DFT results

1. dinickel silicide (#62), diffusion of interstitial B, highest-energy TS for 3D migration, B coordination: 5 Ni + 2 Si: DFT (r2SCAN) minimum B-Ni distance 1.78 Å, minimum B-Si distance 2.19 Å, distance between the B atom and the closest Ni site of the perfect lattice 1.25 Å, jump length λ of the boron atom 2.62 Å